Simulation summary

[MACE-MPA-0+D3(BJ) (machine-learned potential)] Ca1 Na2 O4 Zr1 (P1): bulk modulus = 90 GPa